When WPt2 in Immm (+3% biaxial strain in the (001) plane, other dimensions held) is calculated with HSE06, the computed VBM–CBM gap is 0.00 eV.
We ran PBEsol on Sc4Pd3PtZn2 in Cm and found that its DOS near E_F (about ±0.4 eV) is 0.674 states/eV per atom, its arithmetic mean of the Voigt and Reuss shear moduli is 39.91 GPa, its E_Hill is 108.0 GPa, its maximum zone-centre vibrational frequency of the computational cell is 267.0 1/cm, its ΔE_mix vs. Immm Sc₂Pd₂Zn and Immm Sc₂Pt₂Zn is -4.076 meV per atom and its Poisson's ratio (Voigt–Reuss–Hill average) is 0.353.
We ran PBEsol on Al₃In₃As₂Sb₄ in P3m1, No. 156 and found that its bulk elastic modulus is 51 GPa.
When AlB2-type chromium diboride (+2.25% biaxial strain in the (11-20) plane, other dimensions held) is calculated with SOGGA, the net magnetic moment μ is 0.22 μ_B/atom.
We ran HSE06 on AlGa₆P₅As₂ in R3m, No. 160 and found that its average electron effective mass is 0.31 mₑ.
We ran LDA on Cu2SiS3 in Imm2 and found that its computed VBM–CBM gap is 0.19 eV. Measurements on Cu2SiS3 (phase not stated) find a band gap of 2.56 eV.
We ran HSE06 on ordered BeCd₀.₅Zn₁.₅Te₃ in P3m1, No. 156 (remark: doubtful: it includes the strain energy of another functional's geometry) and found that its heat of formation is -0.52 eV/atom.
When Hf₂Al₂O₇ in C2/m, No. 12 is calculated with r2SCAN+D3(BJ)-ATM, the wavenumber of the lowest-lying optical phonon at the Brillouin zone centre (negative if imaginary) is -87.94 1/cm, the direction-averaged optical dielectric constant is 3.597 and the direction-averaged n(0) is 1.897.
We ran SevenNet-l3i5 (machine-learned potential) on WScB₂ in Amm2, No. 38 and found that its wavenumber of the lowest-lying optical phonon at the Brillouin zone centre (negative if imaginary) is 199.8 1/cm.
When SrSnV2O8 in P-3m1 is calculated with PET-OMat-S (machine-learned potential), the mean atomic volume is 16.1 Å³/atom.
When Li₂GeMoN₄ in I-4, No. 82 is calculated with r2SCAN+rVV10 (remark: doubtful), the harmonic mean of the directional hole effective masses is 1.288 mₑ.
When AlPGeS in P3m1, No. 156 is calculated with r2SCAN+D3(BJ) (remark: without LO-TO splitting), the highest-frequency Γ mode without LO–TO splitting is 453 1/cm.